Within rev-vdW-DF2, the band of the Si-O stretch of O bonded to Ru and Si (one mode per cell) at the reacting site after the step O-H* + RuCp2 → O-Ru(C5H5)* + CpH on α-cristobalite SiO₂(101) surface with 4.9 single silanol groups per nm² (slab model with a cell area of 1.6 nm²) (remark: such values missed their lab check in r2SCAN+rVV10; the product may have lower forms) is found to have a harmonic wavenumber of 981 cm-1.
A gain peak (mostly the antisymmetric C-H stretch of CH3 bonded to C) in the infrared difference spectrum (after less before, reacting groups only, field normal to the surface, 20 cm-1 line width) of the step Si-H* + Hf(NEt2)4 → Si-Hf(NEt2)3* + HNEt2 on Si(100)-(2×1), with one H on each dimer atom (1.2 nm² cell) was studied in r²SCAN+rVV10 (remark: the product may have lower forms), where its harmonic wavenumber equals 3089 cm-1.
Within HSE06 at r²SCAN's lattice, an Y–H defect pair (Y_Hf–Hᵢ) in o-HfO₂ in Pca2₁ (charge +1, C1 symmetry, local vibrational mode: the highest of 2, mainly a stretch of O-H) is found to have a harmonic wavenumber of 3673 cm-1.
The band of the O-H stretch of hydrogen-bonded OH bonded to Al, Ga and In (one mode per cell) at the reacting site after the step O-H* + O-AlMe2* → (O)2AlMe* + CH4 (earlier: AlMe3 monomer binds at O-H and loses Me as CH4) on InGaZnO₄ (amorphous, surface OH: 6.9 nm⁻²) (slab model with a cell area of 1.2 nm²) was studied in r²SCAN+rVV10 (remark: such values missed their lab check in r2SCAN+rVV10; one small patch, and a learned potential made the glass; noisy force constants; the product may have lower forms), where its harmonic wavenumber equals 3160 cm-1 and its harmonic wavenumber with D in place of H equals 2307 cm-1.
The band of the bend of NH bonded to two Si (mixed with the antisymmetric Si-N stretch of NH bonded to two Si; 2 modes per cell) at the reacting site after the step O-H* + HfCl4 → O-HfCl3* + HCl on (0001) surface of β-Si₃N₄ bearing 6.0 OH and 6.0 NH per square nanometer (slab model with a cell area of 1.5 nm²) was studied in HSE06-D3(BJ) (remark: such values missed their lab check in r2SCAN+rVV10; the product may have lower forms), where its harmonic wavenumber (intensity-weighted mean) equals 1201 cm-1.
A N–vacancy defect pair (N_O–Va_Al) in theta-Al₂O₃ (charge +4, at a 3-fold site of O, Cs symmetry, local vibrational mode: the 3rd highest of 3, mostly of atoms other than the defect's N) was studied in PBEsol at r²SCAN's lattice (remark: its lab check passed, but had no case like this; the structure may be metastable in r2SCAN), where its harmonic wavenumber (100-site cell, one k-point) equals 1075 cm-1.
A Be–P defect pair (Be_Ga–P_N) in wurtzite GaN (charge 0, Cs symmetry, local vibrational mode: the 2nd highest of 6, mostly of atoms other than the defect's Be, in a phonon gap) was studied in HSE06 at r²SCAN's lattice (remark: its lab check passed, but had no case like this), where its harmonic wavenumber equals 448 cm-1.